tetragonal CrFe<sub>2</sub>Ni<sub>9</sub> [P4/mmm] by hybrid DFT (HSE06) -> E<sub>f</sub> -0.17 eV atom⁻¹
monoclinic Ga<sub>4</sub>NbSe<sub>8</sub> [C2/m] by DFT (r2SCAN) -> theoretical energy gap 0.00 eV
tetragonal Mg<sub>2</sub>SnSiN<sub>4</sub> [I-4], +2% uniaxial strain along [001], other dimensions held by DFT-PBEsol (remark: without LO-TO splitting) -> ω<sub>max</sub>(Γ) 752 cm^-1
Sc4BiSe3 [Pmmm], +2.4% uniaxial strain along [010] by PET-OMat-S (machine-learned potential) -> cell volume per atom 22.8 Å³ per atom
tetragonal La<sub>2</sub>CrAlO<sub>6</sub> [P4/mmm] by hybrid DFT (HSE06) (remark: not the ground state) -> theoretical energy gap 3.38 eV
hexagonal Ga<sub>4</sub>Se<sub>3</sub>S [P6<sub>3</sub>mc], -2.4% uniaxial strain along [1-100] by r2SCAN+D3(BJ) -> cell volume per atom 23.4 Å³ per atom
trigonal WMoSSe<sub>2</sub>Te [P3m1], +2% biaxial strain in the (0001) plane, other dimensions held by r2SCAN+rVV10 -> theoretical energy gap 0.00 eV
tetragonal BaGa<sub>2</sub>HfO<sub>6</sub> [P4/mmm] by MACE-MPA-0 (machine-learned potential) -> Voigt–Reuss–Hill shear modulus 74.80 GPa, polycrystalline Young's modulus (Hill) 194.9 GPa, c<sub>11</sub> 256.2 GPa, c<sub>12</sub> 152.4 GPa, c<sub>13</sub> 103.0 GPa, c<sub>33</sub> 256.4 GPa
rhombohedral BaSc<sub>2</sub>FeO<sub>6</sub> [R-3] by HSE03 -> largest atomic spin magnetic moment 2.032 μB
orthorhombic Zn<sub>2</sub>CuGaSe<sub>4</sub> [Fmm2] by hybrid DFT (HSE06) -> theoretical energy gap 1.83 eV
orthorhombic MoRuCo [Amm2], -0.5% biaxial strain in the (001) plane by DFT-PBEsol -> cell volume per atom 12.7 Å³ per atom
TiW2Al6 [C222], at 3 GPa by DFT (r2SCAN) -> maximum first-shell Ti–neighbour separation r<sub>max</sub> 2.820 angstrom, (V − V<sub>0</sub>)/V<sub>0</sub> -1.973 %
cubic Ta<sub>7</sub>Ni [Im-3m] by BEEF-vdW -> average DOS within approximately ±0.2 eV of the Fermi level 1.139 states/eV per atom, Voigt–Reuss–Hill shear modulus 54.88 GPa, polycrystalline Young's modulus (Hill) 150.5 GPa, c<sub>11</sub> 261.8 GPa, c<sub>12</sub> 160.1 GPa, c<sub>44</sub> 57.76 GPa
tetragonal Mg<sub>4</sub>RuAu<sub>3</sub> [P4/mmm] by SCAN -> average DOS within approximately ±0.2 eV of the Fermi level 0.525 states/eV per atom
tetragonal MgMnSi [P4/nmm], -1.2% uniaxial strain along [001] by PET-OMat-S (machine-learned potential) -> E(ε) − E(0) 0.983 meV per atom, uniaxial stress (tension positive) -1.664 GPa
tetragonal Mn<sub>6</sub>GaGe [P4/mmm], -2% biaxial strain in the (100) plane by DFT-PBEsol -> net magnetization 0.18 μ_B/atom
CdInSbTe [R3m] by DFT-PBEsol -> E<sub>f</sub> -0.21 eV atom⁻¹
rhombohedral CoPdGeSi<sub>3</sub> [R3m], on the lattice of CoNiGeSi3 by rVV10 -> average DOS within approximately ±0.2 eV of the Fermi level 0.156 states/eV per atom
rhombohedral KIrS<sub>2</sub> [R-3m] by DFT (r2SCAN) -> E<sub>f</sub> -0.88 eV atom⁻¹
cubic NbC, -0.8% biaxial strain in the (110) plane by DFT-PBEsol -> average DOS within approximately ±0.2 eV of the Fermi level 0.356 states/eV per atom, mean Fermi speed 8.218 10⁵ m/s, E(ε) − E(0) 2.838 meV per atom, average in-plane normal stress (+ tensile, − compressive) -5.382 GPa
Rb2SeI6 [Fm-3m] by DFT (LDA) (remark: doubtful: it includes the strain energy of another functional's geometry) -> E<sub>f</sub> -1.01 eV atom⁻¹
monoclinic Ta<sub>6</sub>FeC<sub>3</sub>S<sub>6</sub> [C2/m] by DFT-PBEsol -> average DOS within approximately ±0.4 eV of the Fermi level 0.346 states/eV per atom
monoclinic YCuPbS<sub>3</sub> [P2<sub>1</sub>/m] by DD-PBE0+SOC -> theoretical energy gap 1.95 eV
trigonal Ni<sub>2</sub>In<sub>3</sub> [P-3m1], -0.75% uniaxial strain along [11-20] by DFT (r2SCAN) -> cell parameter a 4.380 angstrom, c 5.323 angstrom, ρ 8.718 g/cm³, mean NN distance 2.632 angstrom, shortest Ni–neighbor distance in the first coordination shell 2.629 angstrom, maximum first-shell Ni–neighbour separation r<sub>max</sub> 2.962 angstrom [expt.: unstrained Ni2In3 (δ', D5_13, P-3m1): a = 4.39, c = 5.3 Å]
rhombohedral ZnGeSb<sub>2</sub> [R3m] by hybrid DFT (HSE06) -> theoretical energy gap 0.00 eV
Si10H16O5 [P1], at 2 GPa by HSE06+D3 -> theoretical energy gap 4.09 eV
tetragonal Np<sub>2</sub>Rh<sub>2</sub>In [P4/mbm] by DFT (r2SCAN) -> theoretical energy gap 0.00 eV
tetragonal Nb<sub>3</sub>Au<sub>2</sub> [I4/mmm], -0.5% biaxial strain in the (001) plane by DFT (r2SCAN) -> theoretical energy gap 0.00 eV
PdPtTi2 [Pm] by DFT-PBEsol -> ρ 10.93 g/cm³, mean NN distance 2.687 angstrom, cell parameter a 2.750 angstrom, unit-cell edge length b 4.545 angstrom, c 4.838 angstrom, angle β between the conventional lattice vectors a and c 93.06 deg
orthorhombic Ca<sub>2</sub>MgCu<sub>2</sub> [Immm] by PET-OMat-S (machine-learned potential) -> Voigt–Reuss–Hill shear modulus 19.11 GPa, polycrystalline Young's modulus (Hill) 49.43 GPa, ν<sub>VRH</sub> 0.293, polycrystalline longitudinal sound velocity 4.425 km/s, transverse sound velocity v<sub>t</sub> of the polycrystalline aggregate 2.394 km/s, elastic Debye temperature θ<sub>D</sub> 279.4 K
cubic Li<sub>3</sub>BiO<sub>4</sub> [I-43m], on the lattice of Li3NbO4 by hybrid DFT (HSE06) -> mean NN distance 1.927 angstrom, Bi-site bond length averaged over the 3 nearest neighbours 1.972 angstrom
tetragonal Cu<sub>5</sub>PtNi<sub>2</sub> [I4/mmm] by DFT (r2SCAN) -> E<sub>f</sub> -0.03 eV atom⁻¹